reaction Mo(N(CH3)2)3(NH3)* → Mo(N(CH3)2)2(NH3)* + N(CH3)2* on Mo/N-terminated β-Mo2N(001) by RPBE//rev-vdW-DF2 → activation barrier from the adsorbed reactant 0.13 eV
O elimination from cyclo[C(CH2CH3)(O)CHCHCHCH]* to give (EtCp)* + O* on Mo(110) by r2SCAN+rVV10//rev-vdW-DF2 (remark: the same calculation in rev-vdW-DF2 missed its lab check) → activation barrier from the adsorbed reactant 0.25 eV
reaction tmeda* → CH3N(CH3)CH2CHN(CH3)CH3* + H* on Si-terminated CoSi2(111), tmeda: tetramethylethylenediamine by RPBE//rev-vdW-DF2 → activation barrier from the adsorbed reactant 1.21 eV, energy of the transition state relative to the gas-phase reactant 1.26 eV
the reaction SiN* → N* + Si* on Ir(211) by r2SCAN+rVV10//rev-vdW-DF2 (remark: the same calculation in rev-vdW-DF2 missed its lab check) → activation barrier from the adsorbed reactant 0.92 eV
reaction Ru(dmbd)(CO)2* → Ru(dmbd)(CO)* + CO* on Ru(0001), dmbd: 2,3-dimethylbutadiene by optB88-vdW//rev-vdW-DF2 (remark: the same calculation in rev-vdW-DF2 missed its lab check) → activation barrier from the adsorbed reactant 0.29 eV
the reaction SiBr3N(CH3)2* → SiBr2N(CH3)2* + Br* on Si-terminated C49-TiSi2(021) (axes a < c < b) by optB88-vdW//rev-vdW-DF2 (remark: the same calculation in rev-vdW-DF2 missed its lab check) → activation barrier from the adsorbed reactant 0.39 eV, energy of the transition state relative to the gas-phase reactant -0.49 eV
decomposition of surface-bound CH2OH to surface-bound HCHO and hydrogen adatom on Rh(111) by r2SCAN+rVV10//rev-vdW-DF2 (remark: the same calculation in rev-vdW-DF2 missed its lab check; the slab's lower magnetic state isn't used) → activation barrier from the adsorbed reactant 0.79 eV
the reaction Mo((CH3)3CN)(N(CH3)2)* → Mo(N(CH3)2)* + (CH3)3CN* on Si-terminated Mo3Si(110) by rev-vdW-DF2 (remark: this method missed its lab check; the barrier may be too low, as DFT didn't follow the whole path) → activation barrier from the adsorbed reactant 1.06 eV